Calculated properties

Calculations on the reaction Ru(CH2CHCHCH2)(PhEt)* → Ru(CH2CHCHCH2)* + PhEt* on Ru(0001) precovered with 7.5 NH per nm² (1.59 nm² cell, PhEt: ethylbenzene) with harmonic transition-state theory on optB88-vdW//rev-vdW-DF2 (remark: the same calculation in rev-vdW-DF2 missed its lab check on clean surfaces' barriers; the layer has a lower arrangement that the search missed; the saddle has no imaginary mode on a rigid slab; may be too fast, as any rise to the separated fragments isn't counted) yield a log10(s_r) at 300 °C, with s_r the reactive sticking coefficient without blocking by the layer of 0.0.
Calculations on the reaction (CH3)3CNH2* → CH3C(CH2)(CH3)NH2* + H* on Mo(110) precovered with 1.8 CH2CHCHCH2 per nm² (1.12 nm² cell) with harmonic transition-state theory on r²SCAN+rVV10//rev-vdW-DF2 (remark: the same calculation in rev-vdW-DF2 missed its lab check on clean surfaces' barriers; the layer has a lower arrangement that the search missed; any barrier to entering the layer is left out; may be too fast, as any rise to the separated fragments isn't counted) yield a log10(s_r) at 300 °C, with s_r the reactive sticking coefficient without blocking by the layer of 0.0.